Compound, Symmetry, System, Theory, Remark, Top optical phonon [cm⁻¹]
MgHg2Zn2Se5, C2221, -, PET-OMat-S (machine-learned potential), without LO-TO splitting, 276
U2Hf, P6/mmm, -, HSE06, without LO-TO splitting, 151
MnGe4Se5, I4, -, PBEsol, not the ground state; without LO-TO splitting, 159
MgZrHg, P4/nmm, -, BEEF-vdW, without LO-TO splitting, 215
HfSnSi2O8, I-4m2, -, PBEsol, without LO-TO splitting, 999
Al4B2N4AsP, Cm, -, PET-OMat-S (machine-learned potential), without LO-TO splitting, 775
LaAu2ZnIn, P4/nmm, -, MACE-MPA-0 (machine-learned potential), doubtful: it relaxed to a cell whose proportions differ from the given one's by over 8%; without LO-TO splitting, 174
Pb3Cu2O5, Immm, -, SevenNet-l3i5 (machine-learned potential), without LO-TO splitting, 453
Cs2TeO2F4, I4/mmm, -, PBEsol, without LO-TO splitting, 822
ScPdNiGa, F-43m, -, MACE-MPA-0 (machine-learned potential), without LO-TO splitting, 223
Sr2PdAl, R3m, -, LDA, without LO-TO splitting, 301
XeF2 (xenon(II) fluoride), I4/mmm, at 8 GPa, LDA, without LO-TO splitting, 513
Mn16PbGe, C2/m, -, PET-OMat-S (machine-learned potential), without LO-TO splitting, 314
Lu3O, P6322, -, HSE06, without LO-TO splitting, 291
HfTa2SiC4, P3m1, -, PET-OMAD-S (machine-learned potential), without LO-TO splitting, 818
C7H9NO6S, P-1, at 0.5 GPa, rVV10, without LO-TO splitting, 3137